First-principles data

Crystal  Symmetry  System  Theory  Total magnetic moment per atom [μB/atom]
Ca3FeRuS8  R3m  -  DFT (LDA)  0.28
Zn2CoY3  P4/mmm, tetragonal  under 1 GPa pressure  DFT (r2SCAN)  0.09